Simulation summary

[r2SCAN+D3(BJ)] Sr6SnGeO2 in Fm-3m (remark: doubtful: the gap is so narrow that the bands may be crossed or inverted): calculated band gap = 0.10 eV
[mBEEF] Ca3Li2P4Zn2 in P-3m1 (remark: doubtful: it includes the strain energy of another functional's geometry): E_form = -0.97 eV per atom